Simulation summary

[DFT-r2SCAN] BaNi2Ir (R3m): net moment = 0.2 μB/atom
[DFT-r2SCAN] CaRuB4 (Pbam): resistivity times mean free path along worst axis = 59.4 ×10⁻¹⁶ Ω m²
[r²SCAN+rVV10] C8H8Cl2O4S (P-1): elastic constant (C11) = 20.7 GPa, elastic constant (C12) = 7.9 GPa, elastic constant (C13) = 6.3 GPa, elastic constant (C22) = 31.5 GPa, elastic constant (C23) = 10.2 GPa, elastic constant (C33) = 24.0 GPa
[DFT-r2SCAN] Na5PuO6 (C2/m): elastic constant (C46) = -2.7 GPa
[DFT-r2SCAN] Sr2Zn4Sn3Bi (P-4m2): states at Fermi level with spin-orbit coupling = 0.20 per eV per atom
[DFT-r2SCAN] CaRhSn (P4/nmm): states at the Fermi level per eV per atom of its element (Ca 3d) = 0.46, states at the Fermi level per eV per atom of its element (Rh 4d) = 0.60, states at the Fermi level per eV per atom of its element (Sn 5s) = 0.019, states at the Fermi level per eV per atom of its element (Sn 5p) = 0.51
[r²SCAN+rVV10] C2H4N4O2S2 (P21/c): mean Bader basin volume (C) = 7.9 Å³, mean Bader basin volume (H) = 2.8 Å³, mean Bader basin volume (O) = 18.1 Å³, mean Bader basin volume (N) = 15.6 Å³, mean Bader basin volume (S) = 15.1 Å³
[DFT-r2SCAN] Cs4RbCd3F12 (Im-3m): field gradient's asymmetry (Cd) = 0.00
[r²SCAN+rVV10] Y4CBiSb (Cmcm): calculated band gap with spin-orbit coupling = 0.00 eV
[DFT-r2SCAN] Na4GaRh3S8 (R-3m): mean Bader basin volume (Na) = 9.0 Å³, mean Bader basin volume (Ga) = 10.5 Å³, mean Bader basin volume (Rh) = 14.3 Å³, mean Bader basin volume (S) = 24.5 Å³
[DFT-r2SCAN] La5AgTi2O7S5 (Pnma): calculated band gap = 1.9 eV; vs observed: band gap 2.2 eV
[DFT-r2SCAN] Y4IrZn3 (P4/mmm): volume = 22 Å³/atom